Calculated properties

## SrMgZn2F8 (Cmmm, no. 65)
DFT (r2SCAN) results
effective mass of electrons: 0.53 m_0

## Ga3Al2N2P3 (I-4m2, no. 119)
HSE12s results
effective mass of electrons: 0.20 m_0

## Tl2S2Te (Cmc21)
DFT-LDA results
remark: doubtful: the gap is so narrow that the bands may be inverted
effective mass of electrons: 0.23 m_0

## YHBrI (P6_3mc, no. 186)
rVV10 results
effective mass of electrons: 0.86 m_0

## In4AlP2Sb3 (Imm2, no. 44)
DFT (r2SCAN) results
effective mass of electrons: 0.04 m_0

## Ba2CN2BrCl (P1, no. 1)
DFT (r2SCAN) results
effective mass of electrons: 0.47 m_0

## GdAlF6 (Fm-3m, no. 225)
HISS results
effective mass of electrons: 0.62 m_0

## SrBiSe2F (P4/nmm, no. 129), two-dimensional (2D) nanosheet, 1 layer
HISS results
effective mass of electrons: 0.11 m_0

## HgGa2Se2 (C2/m, no. 12)
TM results
remark: doubtful
effective mass of electrons: 0.26 m_0

## In2GaAlO6 (R-3, no. 148)
DFT (PBEsol) results
effective mass of electrons: 0.23 m_0

## Al5In3Se8 (Cm)
r²SCAN+D3(BJ) results
remark: doubtful
effective mass of electrons: 0.51 m_0

## Rb3K2CuAsP (R3m, no. 160)
optB88-vdW results
effective mass of electrons: 0.20 m_0

## N2S3Cl2 (thiodithiazyl dichloride) (P2_1, no. 4), two-dimensional (2D) nanosheet, 3 layers
r²SCAN+D4 results
effective mass of electrons: 1.03 m_0

## InGaAl3Sb5 (Imm2, no. 44)
DFT (r2SCAN) results
effective mass of electrons: 0.10 m_0

## GeBiTe3 (P-31m, no. 162), two-dimensional (2D) nanosheet, 3 layers
r²SCAN+D3(BJ)-ATM results
remark: doubtful
effective mass of electrons: 0.11 m_0

## SnC5Si2 (I-4, no. 82)
DFT (PBEsol) results
effective mass of electrons: 0.65 m_0